Calculated properties

| Compound | Symmetry | Theory | Result |
|---|---|---|---|
| Y8SiTe3Se3 | R-3m | r2SCAN+rVV10 | density of states at the Fermi energy including spin-orbit interaction 0.46 per eV per atom |
| monoclinic Ta2V3B2 | C2/m | r2SCAN | density of states at the Fermi energy including spin-orbit interaction 0.66 per eV per atom; cohesive energy including spin-orbit coupling 6.44 eV atom⁻¹ |
| orthorhombic Y6BiS4 | Cmcm | r2SCAN | density of states at the Fermi energy including spin-orbit interaction 0.64 per eV per atom |
| tetragonal Ba2SnAs2 | P4/mbm | r2SCAN+rVV10 | density of states at the Fermi energy including spin-orbit interaction 0.47 per eV per atom |